Calculated properties

According to ωB97M-V//r²SCAN+rVV10, the reaction O-H* + InEt3 → O-InEt2* + C2H6 (first ligand exchange) on wurtzite ZnO(0001) with a bridging hydroxyl coverage of 5.6 OH/nm² (1.08 nm² simulation cell) (remark: r2SCAN+rVV10 missed its lab check on barriers; the polar slab has an unscreened field) has an activation barrier from an intermediate of 0.92 eV, an E_TS − E(separated reactants) of -1.13 eV and an E_a,rev (from adsorbed products) of 1.33 eV. At the r²SCAN level, an O atom (bonded to 3 Ga; 1.78 Å from the defect) at interstitial H (charge +1; as a hydroxyl; nearest metals Ga at 2.4 Å, Ga at 2.6 Å, Ga at 2.6 Å, Ga at 2.8 Å and Ga at 3.4 Å) in amorphous Ga-Zn oxide (Ga:Zn = 5:1) (remark: such values missed their lab check; a learned potential made the glass; includes a lasting rearrangement of the glass) shows a ¹⁷O C_Q of -3.82 MHz and a η_Q of 0.77. At the r²SCAN on r²SCAN+rVV10 geometries level, intact adsorbed GaEt3 on clean (0001) surface of ruthenium (surface coverage 0.99 nm⁻²) (remark: at best metastable, as a reacted form is lower) shows a WF after adsorption of 4.03 eV. At the r²SCAN on r²SCAN+rVV10 geometries level, an O atom (in CO; bonded to C) of reacted COS (split into CO (on Ir) and S (on Ir)) on bare Ir(111) (coverage 0.98 per nm²) (remark: other products may be lower) shows a ground-state partial charge on O from Bader analysis of -1.12 e, a final-state Bader charge of O, including the core-hole charge of -0.70 e and a core-hole-induced increase in the adsorbate's Bader electron count (overestimates CT) of 0.92. According to r²SCAN ΔSCF, a Zn atom (neighbours O at 2.08, 2.13, 2.15 and 2.15 Å; H at 1.58 Å; nearest metal Zn at 2.73 Å; 1.58 Å from the defect) at an O vacancy holding one H (charge -1; as H on metal; the missing O was bonded to 1 In and 3 Zn; nearest metals In at 1.4 Å, Zn at 2.2 Å, Zn at 2.4 Å, Zn at 3.0 Å and In at 3.2 Å) in amorphous InGaZnO4 (remark: not checked against measurements; a learned potential made the glass; metals trap two of the electrons, and in HSE06 such forms are almost never as stable as charge +1; includes a lasting rearrangement of the glass; without the cell's charged background, about 0.2 eV higher per unit of positive charge) has a Zn 2p core-level shift (CLS) from the mean Zn binding energy in the pristine film of 0.14 eV. According to transition-state theory on rev-vdW-DF2//r²SCAN+rVV10 (no better than guessing on published processes), the initial uptake of HfCl4 after the inhibitor p-toluidine (100 Pa; a full layer wherever it stays) on W(110) (clean) vs. a-SiO2 (4.1 OH nm⁻²) (gas-phase precursor at a pressure of 10 Pa) (remark: this method missed its lab check on sticking probabilities; first steps on ideal surfaces, not a film's selectivity; one patch of a glass that a learned potential made; the limits are for a further step that takes 1 s or no time; the slab has a lower form; this approach missed its lab check on selectivity) has a lower limit of log_10[R_uptake(W(110))/R_uptake(SiO2)] at 150 °C of -11.9, a lower limit of log_10[R_uptake(W(110))/R_uptake(SiO2)] at 250 °C of -10.6, a lower limit of log_10[R_uptake(W(110))/R_uptake(SiO2)] at 350 °C of -9.1, an upper limit of log10 of the uptake rate on W(110) over that on SiO2 at 150 °C of -5.3, an upper limit of log10 of the uptake rate on W(110) over that on SiO2 at 250 °C of -4.9 and an upper limit of log10 of the uptake rate on W(110) over that on SiO2 at 350 °C of -4.3. At the r²SCAN+rVV10 level, Sm-doped polar orthorhombic ZrO2 (Pca2₁) with Sm on 12.5% of cation sites and charge-compensating vacancies on 3.12% of O sites (fully relaxed, single Zr28Sm4O62 SQS) (remark: not checked against measurements; a more distorted form of the stress-free polar phase is lower) shows a unit-cell dimension a of 5.299 Å, a unit-cell edge b of 5.117 Å and a c-axis lattice constant of 5.177 Å. At the r²SCAN level, Mg migration by the interstitial mechanism in beta-Si3N4 (P63/m) (path: the lowest for long-range travel along one line, charge +2) (remark: not checked against measurements) shows a migration barrier at a hydrostatic volumetric strain of -1.5% of 0.103 eV, a migration barrier at a hydrostatic volumetric strain of +1.5% of 0.100 eV, an activation energy for migration under -2% biaxial strain in the (001) plane of 0.125 eV, an activation energy for migration under +2% biaxial strain in the (001) plane of 0.080 eV, a diffusion barrier under uniaxial [100] loading, strain -1% of 0.102 eV and a diffusion barrier under uniaxial [100] loading, strain +1% of 0.096 eV.